{"formula": "corundum (Al2O3)", "case": "nitrogen–carbon defect pair (N_O–C_O), charge +1, spin 1, about C1 symmetry, nucleus: O with 4 Al at 1.84 to 2.00 Å, 2.74 Å from the atom with the most spin", "xc": "r²SCAN on HSE06 geometries", "remark": "the ground state is unsure", "eQV_zz/h at the ¹⁷O nucleus [MHz]": 2.28, "atomic spin population (Voronoi partitioning) [electrons]": 0.036}
{"formula": "ZnGaInO4", "sg": "P2/m, #10", "case": "oxygen–aluminum defect pair (O_i–Al_Ga), Ga and Zn ordered in rows, charge +1, spin 1/2, about Cs symmetry, nucleus: O with 1 O at 1.31 Å, 1 Al at 1.95 Å and 1 In at 2.36 Å, part of the defect and with the most spin", "xc": "HSE06", "remark": "the sign means little, as η is near 1", "eQV_zz/h at the ¹⁷O nucleus [MHz]": -13.1, "EFG asymmetry parameter η": 0.91}
{"formula": "wurtzite ZnO", "sg": "P63mc", "case": "N on O's site next to a vacancy of Zn, charge +1, spin 1, about C1 symmetry, nucleus: O with 1 N at 1.24 Å, part of the defect, 1.24 Å from the atom with the most spin", "xc": "r²SCAN on HSE06 geometries", "eQV_zz/h at the ¹⁷O nucleus [MHz]": -6.07, "atomic spin population (Voronoi partitioning) [electrons]": 0.834}
{"formula": "α-quartz SiO2", "case": "iron interstitial defect (Fe_i), charge +2, spin 2, about C1 symmetry, nucleus: O with 2 Si at 1.66 to 1.67 Å and 1 Fe at 2.25 Å, 2.25 Å from the atom with the most spin", "xc": "PBEsol on HSE06 geometries", "remark": "the sign means little, as η is near 1", "eQV_zz/h at the ¹⁷O nucleus [MHz]": -4.24}
{"formula": "monoclinic HfO2", "case": "copper atom occupying a hafnium lattice site (Cu_Hf), charge -1, spin 1, about C1 symmetry, nucleus: O with 1 Cu at 1.95 Å and 2 Hf at 2.05 to 2.06 Å, 1.95 Å from the atom with the most spin", "xc": "r²SCAN on HSE06 geometries", "remark": "the ground state is unsure", "eQV_zz/h at the ¹⁷O nucleus [MHz]": -5.11, "atomic spin population (Voronoi partitioning) [electrons]": 0.268}
{"formula": "β-Ga2O3", "case": "oxygen vacancy (V_O), charge +1, spin 1/2, on the O site with 3 Ga at a mean 1.91 Å, about Cs symmetry, nucleus: O with 3 Ga at 1.85 to 1.90 Å, 3.47 Å from the atom with the most spin, mean of 2 alike", "xc": "r²SCAN on HSE06 geometries", "remark": "this charge is never the stable one", "eQV_zz/h at the ¹⁷O nucleus [MHz]": 6.88, "atomic spin population (Voronoi partitioning) [electrons]": 0.019}
{"formula": "MgO", "sg": "Fm-3m, #225", "case": "carbon atom occupying an oxygen lattice site (C_O), charge +2, spin 1, about C2v symmetry, nucleus: O with 6 Mg at 2.09 to 2.16 Å, 2.78 Å from the atom with the most spin, mean of 4 alike", "xc": "r²SCAN on HSE06 geometries", "remark": "this charge is never the stable one; the sign means little, as η is near 1", "eQV_zz/h at the ¹⁷O nucleus [MHz]": 0.98}
{"formula": "hafnon (HfSiO4)", "case": "hydrogen–nitrogen defect pair (H_i–N_O), charge -1, spin 1/2, about C1 symmetry, nucleus: O with 1 Si at 1.61 Å and 2 Hf at 2.18 to 2.19 Å, 2.19 Å from the atom with the most spin", "xc": "HSE06", "remark": "this charge is never the stable one; the sign means little, as η is near 1", "eQV_zz/h at the ¹⁷O nucleus [MHz]": -2.71, "EFG asymmetry parameter η": 0.99}
{"formula": "monoclinic ZrO2", "sg": "P21/c", "case": "N on O's site, charge 0, spin 1/2, on the O site with 3 Zr at a mean 2.09 Å, about C1 symmetry, nucleus: O with 3 Zr at 2.05 to 2.15 Å, 2.83 Å from the atom with the most spin", "xc": "DD-PBE0 on HSE06 geometries", "remark": "this charge is never the stable one; the sign means little, as η is near 1", "eQV_zz/h at the ¹⁷O nucleus [MHz]": -0.47}
{"formula": "C-type Y2O3", "case": "yttrium vacancy (V_Y), charge -2, spin 1/2, on the Y site with 6 O at a mean 2.28 Å, about C1 symmetry, nucleus: O with 3 Y at 2.15 to 2.20 Å, 3.2 Å from the atom with the most spin", "xc": "r²SCAN on HSE06 geometries", "remark": "this charge is never the stable one", "eQV_zz/h at the ¹⁷O nucleus [MHz]": -1.84, "atomic spin population (Voronoi partitioning) [electrons]": 0.043}
{"formula": "ZrHfO4", "sg": "Pc, #7", "case": "native oxygen interstitial (O_i), polar orthorhombic phase, Hf and Zr in alternate (001) planes, charge +1, spin 1/2, about C1 symmetry, nucleus: O with 1 O at 1.31 Å, 1 Hf at 2.14 Å and 1 Zr at 2.21 Å, part of the defect and with the most spin", "xc": "DD-PBE0 on HSE06 geometries", "remark": "this charge is never the stable one; the sign means little, as η is near 1", "eQV_zz/h at the ¹⁷O nucleus [MHz]": -12.9}
{"formula": "rutile GeO2", "case": "hydrogen–vacancy defect pair (H_i–V_Ge), charge -2, spin 1/2, about Cs symmetry, nucleus: O with 2 Ge at 1.78 Å, 2.79 Å from the atom with the most spin, mean of 2 alike", "xc": "DD-PBE0 on HSE06 geometries", "remark": "the sign means little, as η is near 1", "eQV_zz/h at the ¹⁷O nucleus [MHz]": -6.75}
{"formula": "rutile SnO2", "sg": "P42/mnm, #136", "case": "tin vacancy (V_Sn), charge -1, spin 1/2, about C1 symmetry, nucleus: O with 1 O at 1.31 Å and 1 Sn at 2.39 Å, part of the defect and with the most spin", "xc": "r²SCAN on HSE06 geometries", "remark": "the state is in doubt", "eQV_zz/h at the ¹⁷O nucleus [MHz]": 16.0, "atomic spin population (Voronoi partitioning) [electrons]": 0.577}